First-principles data

## SrCaB5O9Cl·H2O (P1)
DFT-r2SCAN results
dE_g/dP: 67.8 meV/GPa
theoretical volume deformation potential of the band gap aV: -5.57 eV
theoretical rate of change of the minimum vertical gap with the natural logarithm of volume: -5.35 eV
bulk modulus: 82.1 GPa

## BaAg2In3 (Cmcm, no. 63)
DFT-r2SCAN results
mean atoms-in-molecules (AIM) basin volume for Ba: 30.8 Å3
mean atoms-in-molecules (AIM) basin volume for Ag: 22.8 Å3
mean atoms-in-molecules (AIM) basin volume for In: 26.9 Å3